First-principles data

amorphous SiO2 with 4.1 OH per 100 Å² of surface, reaction [C4H12NSi]* + Ru(chd)(CO)3 → [C4H12NSi]Ru(chd)(CO)2* + CO (Ru(chd)(CO)3 = tricarbonyl(1,3-cyclohexadiene)ruthenium) at a full inhibitor layer of bis(dimethylamino)dimethylsilane (bound by SiMe2(NMe2)2 + H* → SiC4H12N* + C2H7N; 2.1 per nm²), A = 1.45 nm², P = 10 Pa
functional: transition-state theory on rev-vdW-DF2//r2SCAN+rVV10
remark: not checked against measurements; an unconfirmed saddle; one patch of a glass that a learned potential made; the separated products may be too high; the slab has a lower form; with estimated vibrations
log10 of net reaction events per site per second at 150 °C, disregarding competing reactions: -16.1
log10 of net reaction events per site per second at 250 °C, disregarding competing reactions: -13.1
log10 of net reaction events per site per second at 350 °C, disregarding competing reactions: -11.0

clean (0001) facet of Ru, reaction Ta(NMe2)5 → Ta(NMe2)4* + NMe2* (Ta(NMe2)5 = pentakis(dimethylamido)tantalum) at a full inhibitor layer of bis(dimethylamino)dimethylsilane (bound by SiMe2(NMe2)2 → SiC6H17N2* + ½ H2; 1.9 per nm²), less one molecule per cell,, A = 1.57 nm², P = 10 Pa
functional: transition-state theory on rev-vdW-DF2//r2SCAN+rVV10
remark: not checked against measurements; an unconfirmed saddle; the inhibitors move aside, over an unknown barrier; the product can fall back, so it assumes a further step that takes 1 s; with estimated vibrations
log10 of net reaction events per site per second at 150 °C, disregarding competing reactions: -8.6
log10 of net reaction events per site per second at 250 °C, disregarding competing reactions: -10.0
log10 of net reaction events per site per second at 350 °C, disregarding competing reactions: -11.5

β-Si3N4(0001) with 6.0 OH and 6.0 NH per nm², reaction O-H* + Ru(EtCp)2 → O-Ru(EtCp)* + EtCpH (Ru(EtCp)2 = bis(ethylcyclopentadienyl)ruthenium), 1.50 nm² cell, gas at 10 Pa
functional: transition-state theory on ωB97M-V//r2SCAN+rVV10
remark: r2SCAN+rVV10 missed its lab check on sticking probabilities; the slab has a lower form
log10 of net reaction events per site per second at 150 °C, disregarding competing reactions: -19.5
log10 of net reaction events per site per second at 250 °C, disregarding competing reactions: -14.8
log10 of net reaction events per site per second at 350 °C, disregarding competing reactions: -11.6
log10 of net reaction events per site per second at 450 °C, disregarding competing reactions: -9.6

amorphous Al2O3 with 7.2 OH per 100 Å² of surface, reaction MoCl5 → MoCl4* + Cl* at a full inhibitor layer of acetic acid (bound by AcOH + OH* → C2H3O2* + H2O; 5.4 per nm²), A = 1.11 nm², P = 10 Pa
functional: transition-state theory on HSE06-D3(BJ)//r2SCAN+rVV10
remark: not checked against measurements; from a constrained structure, not a true saddle; one patch of a glass that a learned potential made; the final products' energy is unknown; the reference layer relaxed to a lower form; the slab has a lower form; with estimated vibrations
log10 of net reaction events per site per second at 250 °C, disregarding competing reactions: -27.2
log10 of net reaction events per site per second at 400 °C, disregarding competing reactions: -21.7
log10 of net reaction events per site per second at 550 °C, disregarding competing reactions: -18.1

bare Cu(111), reaction HfCl4 → HfCl3* + Cl* at a full inhibitor layer of hexafluoroacetylacetone (enol) (bound by Hhfac → C5HO2F6* + ½ H2; 2.7 per nm²), less one molecule per cell,, 1.48 nm² cell, gas at 10 Pa
functional: transition-state theory on optB88-vdW//r2SCAN+rVV10
remark: not checked against measurements; the inhibitors move aside, over an unknown barrier; the product can fall back, so it assumes a further step that takes 1 s; with estimated vibrations
log10 of net reaction events per site per second at 150 °C, disregarding competing reactions: -4.7
log10 of net reaction events per site per second at 250 °C, disregarding competing reactions: -6.2
log10 of net reaction events per site per second at 350 °C, disregarding competing reactions: -7.1

clean (110) facet of W, reaction Mo(MeCp)(CO)2(NO) → O* + C8H7MoNO2* (Mo(MeCp)(CO)2(NO) = dicarbonyl(methylcyclopentadienyl)(nitrosyl)molybdenum) at a full inhibitor layer of acetylacetone (enol) (bound by Hacac → C5H7O2* + ½ H2; 2.7 per nm²), A = 1.48 nm², P = 10 Pa
functional: transition-state theory on r2SCAN+rVV10
remark: not checked against measurements; a spectator ligand has slipped on or left its metal; from a constrained structure, not a true saddle; the top may be a constrained point on the way into the layer; with estimated vibrations
log10 of net reaction events per site per second at 150 °C, disregarding competing reactions: -7.5
log10 of net reaction events per site per second at 250 °C, disregarding competing reactions: -7.0
log10 of net reaction events per site per second at 350 °C, disregarding competing reactions: -6.6

amorphous HfO2 with 6.7 OH per nm², reaction O-H* + HfCp(NMe2)3 → O-Hf(C5H5)(NMe2)2* + HNMe2 (HfCp(NMe2)3 = (cyclopentadienyl)tris(dimethylamido)hafnium) at a full inhibitor layer of trichloro(propyl)silane (bound by Si(nPr)Cl3 + H* → SiC3H7Cl2* + HCl; 2.5 per nm²), 1.19 nm² cell, gas at 10 Pa
functional: transition-state theory on rev-vdW-DF2//r2SCAN+rVV10
remark: not checked against measurements; a higher saddle may lie on the way; a spectator ligand has slipped on or left its metal; an unconfirmed saddle; one patch of a glass that a learned potential made; with estimated vibrations
log10 of net reaction events per site per second at 150 °C, disregarding competing reactions: -32.6
log10 of net reaction events per site per second at 250 °C, disregarding competing reactions: -27.7
log10 of net reaction events per site per second at 350 °C, disregarding competing reactions: -24.4

O-terminated TiN(111) with 1 ML O on the sites of the next N layer and H on 1/3 of the O atoms, reaction O-H* + RuO4 → O* and (RuO4·H)*, A = 0.93 nm², P = 10 Pa
functional: transition-state theory on r2SCAN+rVV10
remark: this method missed its lab check on sticking probabilities; includes a rearrangement of the surface
log10 of net reaction events per site per second at 150 °C, disregarding competing reactions: 4.3
log10 of net reaction events per site per second at 250 °C, disregarding competing reactions: 4.3
log10 of net reaction events per site per second at 350 °C, disregarding competing reactions: 4.2
log10 of net reaction events per site per second at 450 °C, disregarding competing reactions: 4.2